DFT results

HSE06 run on Ca2AsF3 in P2221 finished: theoretical band gap = 1.2 eV